r2SCAN+rVV10 gives the reaction SiH3CH3(g) → SiH2CH3* + H* (dissociative adsorption; SiH2CH3 goes to the C atom and H to the Si atom) at an atom of a step's edge and a top atom bonded to it (bare C and bare Si) on 4H-SiC(0001) with bilayer-height steps and H termination away from the reaction site (2.62 nm² cell) a d_Si-C (new bond, final state) of 1.93 Å and a d_H-Si (new bond, final state) of 1.48 Å.